[r²SCAN on HSE06 geometries] rutile SnO2 (No. 136), Al–Sb complex (Al_Sn–Sb_Sn), charge +1, spin 1/2, about C1 symmetry, nucleus: Sb with 6 O at 1.99 to 2.02 Å, part of the defect, 4.14 Å from the atom with the most spin: C_Q(¹²¹Sb) = -55.6 MHz, site spin magnetisation (Voronoi-cell integration) = 0.000 electrons